According to DFT (PBE), the (11-20) Ni1 Pd1 surface (R-3m, rhombohedral) (thickness t = 6.6 Å) has a density of states within about 0.2 eV of the Fermi level of 1.563 states/eV per atom, a spin polarisation near the Fermi level of -73.94 % and a largest spin moment on one atom of 0.872 μB.
According to DFT (PBE), the (001) surface of MnP-type ZrTe (Pnma) (10.5 Å film) has a density of states within about 0.2 eV of the Fermi level of 0.904 states/eV per atom.
At the r2SCAN meta-GGA level, fluorite-type PtAl2 (Fm-3m) shows a density of states within about 0.2 eV of the Fermi level of 0.379 states/eV per atom and a mean Fermi velocity of 10.32 10⁵ m/s.
At the DFT (PBEsol) level, the (010) B2 Co1 Ni1 surface (Amm2, orthorhombic) (thickness t = 4.3 Å) shows a density of states within about 0.2 eV of the Fermi level of 0.638 states/eV per atom.